MgZn2O3 (space group Cm) was studied in r²SCAN, where its electron effective mass equals 0.26 m0. Within PBE, Cs3Sb (space group No. 225) (P = 2 GPa) is found to have an electron effective mass of 0.35 m0. LiBS2 (space group R3m) (at 8 GPa) was studied in AM05, where its electron effective mass equals 0.42 m0. Within LAK, BaGeCO (space group No. 156) is found to have an electron effective mass of 0.16 m0. CaCd2As2 (space group No. 164) (biaxially strained by -1% in the (0001) plane) was studied in PBE (remark: doubtful: the gap is so narrow that the bands may be inverted), where its electron effective mass equals 0.03 m0. Ga2S2Te (space group No. 109) (biaxially strained by +0.8% in the (001) plane) was studied in LDA, where its electron effective mass equals 0.38 m0. HfPtS4 (space group No. 10) (ε_biax = -3.6% in the (100) plane, all other strains zero) was studied in r2SCAN+rVV10 (remark: doubtful), where its electron effective mass equals 0.60 m0. ordered CuGa0.5Al0.5O2 (space group No. 10) was studied in PBE, where its electron effective mass equals 0.54 m0.